{"formula": "HfZrO4", "sg": "No. 7", "case": "H_i–W_Hf complex, total spin moment of 1 μB in the 0 charge state and 2 μB in the -1 charge state, with a metastable structure in the -1 charge state", "xc": "HSE06 + one-dimensional multiphonon theory", "remark": "the carrier changes its orbital on the way; from an extrapolated curve; such values missed their lab check badly, and real capture can be far faster", "direct MPE electron capture cross section at 300 K (initial charge 0) [cm²]": 6.3e-15, "direct MPE electron capture cross section at 150 K (initial charge 0) [cm²]": 6.5e-15, "direct MPE electron capture cross section at 450 K (initial charge 0) [cm²]": 6.1e-15, "direct multiphonon rate coefficient for electron capture at T = 300 K into the defect with initial charge q = 0 [cm³/s]": 5.5e-08, "thermal activation energy of σn near 300 K, electron capture at q = 0 [eV]": 0.00}
{"formula": "wurtzite GaN", "sg": "P63mc", "case": "Cd on Ga's site next to Zn on Ga's site, net spin 1 μB at charge -1 and 0 μB at charge -2, in a metastable form at charge -2", "xc": "DD-r2SCAN + one-dimensional multiphonon theory with HSE06 coupling", "remark": "the pair isn't bound at some charges; from an extrapolated curve; other routes probably dominate; such values missed their lab check badly, and real capture can be far faster", "hole-capture cross section of the -2 charge state at 300 K, direct multiphonon process [cm²]": 6.2e-19}
{"formula": "InGaZnO4", "sg": "No. 10", "case": "V_In–Al_Zn complex, cation-ordered structure, In site coordinated by 6 O, average distance 2.19 Å, total magnetic moment 2 μB for q = 0 and 1 μB for q = -1", "xc": "HISS + one-dimensional multiphonon theory with HSE06 coupling", "remark": "one charge is never the lowest (negative U); the same atoms are lower as another defect; the spin is unsure; from an extrapolated curve; such values missed their lab check badly, and real capture can be far faster", "direct MPE electron capture cross section at 300 K (initial charge 0) [cm²]": 1.8e-18}
{"formula": "diamond cubic Si", "sg": "Fd-3m", "case": "O on Si's site, net spin 0 μB at charge 0 and 1 μB at charge -1", "xc": "HSE06 + one-dimensional multiphonon theory", "remark": "it has rearranged away from the named sites; from an extrapolated curve; such values missed their lab check badly, and real capture can be far faster", "direct MPE electron capture cross section at 300 K (initial charge 0) [cm²]": 7e-15, "direct MPE electron capture cross section at 150 K (initial charge 0) [cm²]": 9.8e-15, "direct MPE electron capture cross section at 450 K (initial charge 0) [cm²]": 5.3e-15, "direct multiphonon rate coefficient for electron capture at T = 300 K into the defect with initial charge q = 0 [cm³/s]": 1.5e-07, "thermal activation energy of σn near 300 K, electron capture at q = 0 [eV]": -0.02}
{"formula": "wurtzite ZnO", "sg": "P63mc", "case": "Ag on Zn's site next to a vacancy of O, net spin 1 μB at charge 0 and 0 μB at charge -1", "xc": "HISS + one-dimensional multiphonon theory with HSE06 coupling", "remark": "one charge is never the lowest (negative U); near or past the s-wave limit, so it only shows fast capture; such values missed their lab check badly, and real capture can be far faster", "direct MPE electron capture cross section at 300 K (initial charge 0) [cm²]": 1.6e-13}
{"formula": "zincblende GaAs", "sg": "No. 216", "case": "Bi_Ga, total spin moment of 1 μB in the +1 charge state and 0 μB in the 0 charge state", "xc": "DD-r2SCAN + one-dimensional multiphonon theory with HSE06 coupling", "remark": "other routes probably dominate; such values missed their lab check badly, and real capture can be far faster", "direct MPE electron capture cross section at 300 K (initial charge +1) [cm²]": 5.4e-20}
{"formula": "rutile GeO2", "sg": "No. 136", "case": "Tc_Ge, total spin moment of 2 μB in the +1 charge state and 3 μB in the 0 charge state", "xc": "r2SCAN + one-dimensional multiphonon theory with HSE06 coupling", "remark": "other routes probably dominate; such values missed their lab check badly, and real capture can be far faster", "direct MPE electron capture cross section at 300 K (initial charge +1) [cm²]": 2.8e-24}
{"formula": "rutile (TiO2)", "case": "Ir_Ti, total spin moment of 2 μB in the +1 charge state and 1 μB in the 0 charge state", "xc": "HSE06 + one-dimensional multiphonon theory", "remark": "depends on the cell's size; other routes probably dominate; depends on where the coupling is taken; such values missed their lab check badly, and real capture can be far faster", "direct MPE electron capture cross section at 300 K (initial charge +1) [cm²]": 2.6e-21, "direct MPE electron capture cross section at 150 K (initial charge +1) [cm²]": 1.1e-21, "direct MPE electron capture cross section at 450 K (initial charge +1) [cm²]": 8.3e-21, "direct multiphonon rate coefficient for electron capture at T = 300 K into the defect with initial charge q = +1 [cm³/s]": 3.3e-14, "thermal activation energy of σn near 300 K, electron capture at q = +1 [eV]": 0.06}
{"formula": "hexagonal La2O3", "sg": "P-3m1", "case": "vanadium (V, which isn't a vacancy) on La's site, net spin 2 μB at charge 0 and 3 μB at charge -1", "xc": "HISS + one-dimensional multiphonon theory with HSE06 coupling", "remark": "one vibration describes it poorly; from an extrapolated curve; other routes probably dominate; such values missed their lab check badly, and real capture can be far faster", "direct MPE electron capture cross section at 300 K (initial charge 0) [cm²]": 1.8e-18}
{"formula": "4H-SiC", "case": "C_i–Sc_Si complex, Si(k) site, total magnetization 0 μ_B (q = -1) and 1 μ_B (q = -2)", "xc": "DD-r2SCAN + one-dimensional multiphonon theory with HSE06 coupling", "remark": "such values missed their lab check badly, and real capture can be far faster", "direct MPE electron capture cross section at 300 K (initial charge -1) [cm²]": 2.1e-16}
{"formula": "cubic Y2O3", "case": "Sb_Y, on Y bonded to 6 O at 2.28 Å on average, magnetization 0 μB per cell at charge 0 and 1 μB per cell at charge -1, not the lowest-energy form at charge -1", "xc": "r2SCAN + one-dimensional multiphonon theory with HSE06 coupling", "remark": "one charge is never the lowest (negative U); from an extrapolated curve; other routes probably dominate; such values missed their lab check badly, and real capture can be far faster", "direct MPE electron capture cross section at 300 K (initial charge 0) [cm²]": 7.2e-20}
{"formula": "wurtzite AlN", "case": "Li_Al, total spin moment of 2 μB in the 0 charge state and 1 μB in the -1 charge state", "xc": "HISS + one-dimensional multiphonon theory with HSE06 coupling", "remark": "from an extrapolated curve; such values missed their lab check badly, and real capture can be far faster", "hole-capture cross section of the -1 charge state at 300 K, direct multiphonon process [cm²]": 4.4e-15}
{"formula": "rutile SnO2", "sg": "P42/mnm", "case": "Y on Sn's site, net spin 2 μB at charge +1 and 1 μB at charge 0", "xc": "HSE06 + one-dimensional multiphonon theory", "remark": "the carrier changes its orbital on the way; from an extrapolated curve; other routes probably dominate; such values missed their lab check badly, and real capture can be far faster", "direct MPE electron capture cross section at 300 K (initial charge +1) [cm²]": 1.9e-22, "direct MPE electron capture cross section at 150 K (initial charge +1) [cm²]": 2.3e-23, "direct MPE electron capture cross section at 450 K (initial charge +1) [cm²]": 8.6e-22, "direct multiphonon rate coefficient for electron capture at T = 300 K into the defect with initial charge q = +1 [cm³/s]": 4.6e-15, "thermal activation energy of σn near 300 K, electron capture at q = +1 [eV]": 0.10}
{"formula": "BN", "sg": "No. 216", "case": "B_N, total spin moment of 1 μB in the +1 charge state and 2 μB in the 0 charge state", "xc": "r2SCAN + one-dimensional multiphonon theory with HSE06 coupling", "remark": "the spin is unsure; from an extrapolated curve; such values missed their lab check badly, and real capture can be far faster", "hole-capture cross section of the 0 charge state at 300 K, direct multiphonon process [cm²]": 2e-14}
{"formula": "alpha-quartz SiO2", "sg": "No. 154", "case": "H_i–C_Si complex, total spin moment of 0 μB in the +1 charge state and 1 μB in the 0 charge state, with a metastable structure in the 0 charge state", "xc": "r2SCAN + one-dimensional multiphonon theory with HSE06 coupling", "remark": "one charge is never the lowest (negative U); one vibration describes it poorly; from an extrapolated curve; other routes probably dominate; such values missed their lab check badly, and real capture can be far faster", "direct MPE electron capture cross section at 300 K (initial charge +1) [cm²]": 4.2e-14}
{"formula": "α-Al2O3", "sg": "R-3c", "case": "Mo on Al's site, net spin 2 μB at charge +1 and 3 μB at charge 0", "xc": "HSE06 + one-dimensional multiphonon theory", "remark": "other routes probably dominate; such values missed their lab check badly, and real capture can be far faster", "hole-capture cross section of the 0 charge state at 300 K, direct multiphonon process [cm²]": 5.5e-23, "hole-capture cross section of the 0 charge state at 150 K, direct multiphonon process [cm²]": 4.9e-23, "hole-capture cross section of the 0 charge state at 450 K, direct multiphonon process [cm²]": 1.3e-22, "Cp (300 K, direct multiphonon capture, defect charge q = 0 before capture) [cm³/s]": 4.4e-16, "Ea(σp) near 300 K, q = 0 before capture [eV]": 0.03}